Simulation summary

Calculations on free carriers (electrons) in BN in Fmm2 with r2SCAN + SOC yield a thermoelectric power at 900 K and a carrier density of 1e+18 cm⁻³ of -595 μV/K, a thermoelectric power at 900 K and a carrier density of 1e+19 cm⁻³ of -397 μV/K, a thermoelectric power at 900 K and a carrier density of 1e+20 cm⁻³ of -208 μV/K and a thermoelectric power at 900 K and a carrier density of 1e+21 cm⁻³ of -72 μV/K.